CsRbMg2Sb2 [P4mm], neutral Mg vacancy, 24-atom cell, from the pure elements; SCAN (remark: doubtful: it includes the strain energy of another functional's geometry); defect formation energy 2.5 eV
orthorhombic Nb3CN2 [Immm, no. 71], C_{N}^×, 30-atom host supercell, chemical potentials taken from the elemental phases; DFT-PBEsol; defect formation energy 1.1 eV
monoclinic ordered Sn0.25Ge0.75Se0.875Te0.125 [Pm, no. 6], Va_{Se}^× (site 4 of 7), 32-atom host supercell, chemical potentials taken from the elemental phases; PET-OMat-S (machine-learned potential) (remark: doubtful: it includes the strain energy of another functional's geometry); defect formation energy 2.1 eV
tetragonal TiAgAl2 [I-4m2, no. 119], Va_{Ag}^×, 36-atom host supercell, chemical potentials taken from the elemental phases; MACE-MPA-0 (machine-learned potential); defect formation energy 1.3 eV
RbHgTlCl6 [P312], neutral O interstitial, 27-atom cell, from the pure elements; r²SCAN+D3(BJ)-ATM; defect formation energy 0.7 eV
Rb2TaSCl5 [I4mm], neutral Ta vacancy, 36-atom cell, from the pure elements; DFT-r2SCAN; defect formation energy 7.4 eV
tetragonal CaRuCoSi2 [I-4m2, no. 119], Va_{Ca}^×, 25-atom host supercell, chemical potentials taken from the elemental phases; r²SCAN+rVV10; defect formation energy 4.0 eV
orthorhombic ordered Ti5Ge1.5Si1.5 [Amm2, no. 38], Va_{Ti}^× (next to 2 Ge, 3 Si and 10 Ti), 32-atom host supercell, chemical potentials taken from the elemental phases; DFT-HSE06 (remark: doubtful: it includes the strain energy of another functional's geometry); defect formation energy 3.7 eV
rhombohedral Sr2IrZn [R3m, no. 160], Ir_{Zn}^×, 28-atom host supercell, chemical potentials taken from the elemental phases; MACE-MPA-0 (machine-learned potential); defect formation energy 0.3 eV
tetragonal SrPt2Zn4 [P4_2/mnm, no. 136], Sr_{i}^×, 28-atom host supercell, chemical potentials taken from the elemental phases; DFT-PBEsol; defect formation energy 3.2 eV
W2SnS4Se2, neutral W vacancy (next to 3 S and 3 Se) in a sheet, 27-atom cell, from the pure elements; DFT (LDA) (remark: doubtful: it includes the strain energy of another functional's geometry); defect formation energy 4.6 eV
orthorhombic Ga4NAs3 [Amm2, no. 38], Va_{Ga}^× (next to 2 N), 32-atom host supercell, chemical potentials taken from the elemental phases; DFT-r2SCAN; defect formation energy 1.8 eV
triclinic ordered Sn1.5Si2.5Ge3C [P1, no. 1], H_{i}^×, 32-atom host supercell, chemical potentials taken from the elemental phases; DFT (LDA) (remark: doubtful: it includes the strain energy of another functional's geometry); defect formation energy -1.3 eV
rhombohedral Fe3Ni [R-3m, no. 166], Va_{Ni}^×, in the nickel-rich limit, using a cell of 32 atoms; DFT-r2SCAN; defect formation energy 2.1 eV
Ta2NbWSi8 [P2/m], neutral Nb-on-Ta antisite (site 1 of 2), 24-atom cell, from the pure elements; DFT-r2SCAN; defect formation energy -0.2 eV
monoclinic InB4Sb5 [Cm, no. 8], Va_{B}^× (site 1 of 2), 30-atom host supercell, chemical potentials taken from the elemental phases; DFT-HSE06 (remark: doubtful: it includes the strain energy of another functional's geometry); defect formation energy -0.1 eV